## the reaction CH3CH(CH3)OH* → CH3CH(CH2)OH* + H* on Ru(0001) precovered with 1.3 hfac per nm², 1.59 nm² cell, hfac: hexafluoroacetylacetonate
optB88-vdW//rev-vdW-DF2 results
remark: the same calculation in rev-vdW-DF2 missed its lab check on clean surfaces' barriers; any barrier to entering the layer is left out
energy of the transition state relative to the gas-phase reactant: -0.87 eV

## surface reaction O2(ad) → 2 O(ad) on Ir(111) with coadsorbed CO (7.8 nm⁻²), surface cell area 1.03 nm²
r²SCAN+rVV10//rev-vdW-DF2 results
remark: the same calculation in rev-vdW-DF2 missed its lab check on clean surfaces' barriers; any barrier to entering the layer is left out
energy of the transition state relative to the gas-phase reactant: -1.06 eV